Simulation summary

| Crystal | Space group | Method | Remark | Formation energy [eV per atom] |
|---|---|---|---|---|
| Sr2IrO3 | Immm | DFT (r2SCAN) | - | -2.20 |
| Sr4Pb4SiGe3 | Pm | DFT (r2SCAN) | - | -0.39 |
| cubic Cs₂F₆Hg | Fm3̄m | DFT (r2SCAN) | - | -1.95 |
| hexagonal CGaHf₂ | P6₃/mmc | hybrid DFT (HSE06) | doubtful: it includes the strain energy of another functional's geometry | -0.86 |
| tetragonal Au₂Cu | I4/mmm | SevenNet-0 (machine-learned potential) | - | -0.04 |
| CoCu7Pd | Imm2 | MACE-MPA-0 (machine-learned potential) | - | 0.04 |
| tetragonal C₂Mo₂Ta | P4/mbm | DFT (r2SCAN) | - | 0.16 |
| orthorhombic Co₈Ni₄TaTi₂W | Fmm2 | DFT (r2SCAN) | doubtful | -0.16 |
| Nb2CSb | R-3m | DFT (r2SCAN) | - | -0.47 |
| tetragonal CoPtZr₄ | I422 | DFT (r2SCAN) | - | -0.49 |
| orthorhombic Mn₂NPY | Cmcm | hybrid DFT (HSE06) | doubtful: it includes the strain energy of another functional's geometry | -0.75 |
| monoclinic ordered Mo₀.₇₅W₀.₂₅Pt₂ | C2/m | DFT (r2SCAN) | - | -0.38 |
| hexagonal KLiS | P6₃/mmc | r2SCAN+D3(BJ)-ATM | - | -1.44 |
| monoclinic Hf₃O₈Sn | P2 | hybrid DFT (HSE06) | - | -3.22 |
| tetragonal Cu₂LaP₂ | P4/nmm | vdW-DF2 | doubtful: it includes the strain energy of another functional's geometry | -0.56 |
| monoclinic ordered KNaZn₀.₅Cd₁.₅BiSb | Cm | DFT (PBEsol) | - | -0.28 |